{"formula": "C₇H₂NBr₃", "sg": "P2₁/m", "xc": "r2SCAN+rVV10", "theoretical density [g/cm³]": 2.71, "formation energy with respect to competing phases [meV atom⁻¹]": 328, "cohesive energy per atom [eV/atom]": 5.04}
{"formula": "FeVO₃(OH)", "sg": "Cc", "xc": "r2SCAN+U", "maximum on-site magnetic moment [Bohr magnetons]": 3.92}
{"formula": "CsTlFe2O4", "sg": "R-3", "xc": "r2SCAN+U", "volume per atom [Å3/atom]": 17.4}
{"formula": "Lu₂NbO₅(OH)", "sg": "P1̄", "xc": "G₀W₀@r2SCAN", "calculated direct–fundamental quasiparticle gap difference (G₀W₀, electron–hole interaction neglected) [eV]": 0.11}
{"formula": "potassium mercury titanium fluoride KHg₂TiF₆", "sg": "P1̄", "xc": "r2SCAN+U", "magnetic moment per atom [μ_B/atom]": 0.00}
{"formula": "GeSi₂O₆", "sg": "C2", "xc": "r2SCAN meta-GGA", "E_f [eV/atom]": -2.58}
{"formula": "chalcopyrite ZnSiAs₂", "xc": "HSE06 hybrid DFT", "E_f [eV/atom]": -0.27, "experiment": "formation enthalpy = -92.9 kJ/mol"}
{"formula": "SrCaSiO₄", "sg": "Pnma", "xc": "r2SCAN meta-GGA", "E_f [eV/atom]": -3.30}